Calculated properties

Ir(111) slab with a p(2×2) array of O adatoms in threefold fcc positions (¼ monolayer), surface Ir atom (bonded to 9 Ir, and to 2 C of the adsorbate; 1.1 Å below the adsorbate-free surface's top heavy atom; one of 2 alike) beside the adsorbed product of the step RuCp2 → Ru(C5H5)* + C5H5*, surface concentration Γ = 0.98 nm⁻² by RPBE ΔSCF on r2SCAN+rVV10 geometries (remark: its lab check passed, but had no case like this; the product may have lower forms) => binding energy Eb of the iridium 4f7/2 level with respect to the Fermi energy after calibration to one experimental line 60.58 eV, ΔEB(Ir 4f7/2) relative to the substrate line -0.22 eV